According to ωB97M-V//ωB97X-D3(BJ), the gas-phase dissociative ionization e⁻ + Ti(NMe2)3(SMe) → Ti(NMe2)2(SMe) + NMe2⁺ (rearranged) + 2 e⁻ (remark: not checked against measurements) has a thermochemical threshold energy at 0 K of 9.02 eV.

At the rev-vdW-DF2 level, an ordered monolayer of the thiol C6H6S (R-SH → RS* + H*, R = phenyl, H* on a surface anion) on bare tetragonal SrTiO3(001), SrO-ended (remark: this kind of calculation missed its lab check; at one density or more, protons moved, so the layer isn't quite the equation's product) shows a packing density with the lowest energy per molecule (out of 2.2, 3.3 and 4.95) of 2.20 molecules/nm².

According to optB88-vdW//rev-vdW-DF2, the reaction Al(N(CH3)2)2(iPr-amd)* → Al(N(CH3)2)2* + iPr-amd* on Al/Cu-terminated θ-CuAl2(101) (iPr-amd: N,N'-diisopropylacetamidinate) (remark: this method puts whole depositions too far uphill) has a reaction energy (each species adsorbed separately) of 0.21 eV.

According to LC-ωPBE-D3(BJ)/SMD//B3LYP-D4, the aqueous reaction CH3C(O)OOH + GeF(OH)(SiH3)2 → CH3COOH + GeF(OH)(SiH3)(OSiH3) (undissociated molecules at 1 mol/L in pure water, no explicit solvent) (remark: checked against only a few measurements) has a Gibbs energy of reaction at 25 °C of -453.3 kJ/mol.

At the rev-vdW-DF2 level, the reaction H2O* + Cl* → HCl* + OH* on Mo(110) precovered with 8.9 Cl per nm² (1.12 nm² cell) (remark: this method missed its lab check on clean surfaces' barriers; the layer rearranges into a higher form than its reference, and a lower one may exist) shows an activation barrier from the separately adsorbed reactants of 0.59 eV and a reverse activation barrier from the separately adsorbed products of 0.67 eV.

At the RPBE//r2SCAN+rVV10 level, the reaction Zr(OH)3* + F* → ZrF(OH)3(g) at the added Zr atom (originally bonded to 6 F) on β-ZrF4(100) with one extra ZrF4 unit (1.54 nm² cell) (remark: not checked against measurements) shows a desorption energy of the etch product of -0.16 eV.

According to RPBE on rescaled r2SCAN geometries, a single H atom inserted into amorphous Ta50Si20N30 (in one cell, at the highest saddle of the easiest endless path, with nearby atoms Si 1.88, Ta 1.91, Ta 2.35 Å away, without zero-point energy) (remark: not checked against measurements; for H in metallic glasses such barriers are mostly above the measured ones; a learned potential made the glass) has an activation energy of permeation (per atom, from H2 gas) of 0.93 eV and an activation energy of diffusion of 0.89 eV.

According to r2SCAN+rVV10, a Cl atom (bonded to Hf, and to 2 Hf of the surface) of intact adsorbed HfCl4 on bare monoclinic HfO2(001) (coverage 0.95 per nm²) (remark: the surface is metastable, as it has a lower form; partly dissociated, with a bond stretched by over 18%; a bond of the surface opens) has a bond length Cl-Hf of 2.74 Å, a shortest bond length Cl-Hf (to the surface) of 2.62 Å, a longest bond length Cl-Hf (to the surface) of 2.98 Å and a height above the adsorbate-free surface's top heavy atom of 0.6 Å.

At the HSE06-D3(BJ)//r2SCAN+rVV10 with a ωB97M-V cluster correction level, the reaction N-H* + SiH3(NiPr2) → N-SiH3* + HNiPr2 (first ligand exchange) on (NH2 + H)/Si(100)-(2×1) at one pair per dimer with all NH2 along the same edge of the row (1.18 nm² cell) (remark: r2SCAN+rVV10 missed its lab check on barriers) shows an activation barrier (from the adsorbed state) of 0.90 eV, a transition-state energy (relative to the separated reactants) of 0.40 eV, a reverse barrier (from the adsorbed products) of 1.34 eV and an overall barrier (largest rise from any state to a later one, desorption included) of 0.90 eV.

According to r2SCAN meta-GGA, polar orthorhombic (Pca21) Hf0.5Zr0.5O2 with Tm on 6.25% of the cation sites and compensating vacancies on 1.56% of the O sites (stress-free, one quasi-random Hf15Zr15Tm2O63 cell, uniform polarization reversal with the polar and spacer layers swapping roles) (remark: not checked against measurements; the band's highest image may be no saddle) has a switching barrier of 48.7 meV per formula unit.

According to r2SCAN+rVV10, Hf0.5Zr0.5O2 (polar orthorhombic, No. 29) doped with Mg and W on 6.25% and 6.25% of the cation sites respectively (stress-free, one quasi-random Hf14Zr14Mg2W2O64 cell) (remark: not checked against measurements) has a lattice constant a of 5.241 Å, a lattice constant b of 5.015 Å and a lattice constant c of 5.050 Å.

According to ωB97M-V/C-PCM//B3LYP-D4, the aqueous cleavage of the Hf-N bond of HfF3-NH2 (a cluster model of the oxidised surface of a nitride of Hf) by acid hydrolysis with H3O⁺ (3 further explicit waters, etchant at 1 mol/L, hydrolysis) (remark: this method missed its lab check; includes the metal's uptake of water; the metal may hold too few waters) has a Gibbs energy of the reactant complex relative to the separated reactants (25 °C) of -195.8 kJ/mol, a Gibbs energy of the transition state relative to the separated reactants (Hf-N breaks and H transfer, 25 °C) of -158.2 kJ/mol and a Gibbs energy of the product complex relative to the separated reactants (25 °C) of -216.5 kJ/mol.

According to HSE06 ΔSCF on r2SCAN+rVV10 geometries, a Si atom (bonded to 3 C and Cl) of intact adsorbed SiMe3Cl on bare β-Ga2O3(010) (coverage 0.73 per nm²) (remark: not checked against measurements; the surface is metastable, as it has a lower form; at best metastable, as a reacted form is lower) has a core-level Si 2p3/2 binding-energy shift (relative to Si bonded to 3 C and Cl in gaseous SiMe3Cl) of 0.79 eV.

According to r2SCAN+rVV10, one Y atom on free-standing monolayer 1H-MoTe2 with O in place of one Te of the upper face (where it lands from above, in a periodic sheet of 63 atoms) has a highest filled level relative to the vacuum (on the atom's side) of -3.90 eV and a lowest empty level relative to the vacuum (on the atom's side) of -3.44 eV.

According to PBEsol on HSE06 geometries, a Be atom occupying a Ga lattice site adjacent to the N vacancy in wurtzite GaN (P63mc, No. 186) (charge +1, spin 1/2, about C3v symmetry, nucleus: Be with 3 N at 1.71 Å, part of the defect, 3.71 Å from the atom with the most spin) (remark: this charge is never the stable one) has an isotropic ⁹Be hyperfine coupling a of -0.03 MHz, an axial ⁹Be hyperfine coupling b (A∥ = a + 2b) of -0.29 MHz, a quadrupole coupling eQVzz/h of ⁹Be of 2.07 MHz and a net spin on the atom (in its Voronoi cell) of 0.032 electrons.

At the DD-r2SCAN level, F on O's site next to a vacancy of Zn in wurtzite ZnO (P63mc) (net spin 2 μB at charge +1 and 1 μB at charge 0) shows a mass-weighted displacement ΔQ between the charge states (+1/0) of 2.74 amu^½ Å and a largest displacement of an atom between the charge states (+1/0) of 0.17 Å.